DFT results

[r2SCAN on r2SCAN+rVV10 geometries] (101) surface of α-cristobalite SiO2 with a single-silanol density of 4.9 nm⁻², O atom (in BCl3HHfO2; bonded to H, B and Hf) of the adsorbed product of the step B-O-H* + HfCl4 → B-O-HfCl3* + HCl (earlier: BCl3 binds at O-H and loses Cl as HCl, then H2O replaces the grafted group's Cl with OH, releasing HCl (twice)), at a coverage of 0.61/nm² (remark: the product may have lower forms): Bader charge of O (ground state) = -1.44 e, Bader charge of O (with the core hole, counting its charge) = -0.89 e, adsorbate's gain of Bader electrons with the core hole (which overstates the charge transfer) = 0.12
[r2SCAN on r2SCAN+rVV10 geometries] hydroxylated m-HfO2(-111) with terminal and bridging OH coverages of 2.3 and 2.3 nm⁻², surface O atom (bonded to 2 H and Hf; donating an H bond to O; 0.4 Å above the adsorbate-free surface's top heavy atom) beside reacted tBuCOOH (split into C5H9O2 (on Hf) and H (on O)), at a coverage of 0.76/nm² (remark: other products may be lower): Bader charge of O (ground state) = -1.35 e, Bader charge of O (with the core hole, counting its charge) = -0.91 e
[r2SCAN on r2SCAN+rVV10 geometries] hydroxylated α-Al2O3(0001), with 15.3 bridging OH per nm², surface O atom (bonded to Al, and to Ti of the adsorbate; accepting an H bond from O; 0.2 Å above the adsorbate-free surface's top heavy atom) beside the adsorbed product of the step O-H* + O-TiCl3* → (O)2TiCl2* + HCl (earlier: TiCl4 binds at O-H and loses Cl as HCl), coverage 0.73 per nm² (remark: the product may have lower forms): Bader charge of O (ground state) = -1.26 e, Bader charge of O (with the core hole, counting its charge) = -0.79 e